First-principles data

| compound | space group | theory | remark | energy of mixing from LaLuO3 and YLuO3 in the Pnma structure [meV/atom] |
|---|---|---|---|---|
| Lu4YLa3O12 | Pm | WC | doubtful: it includes the strain energy of another functional's geometry | 6.055 |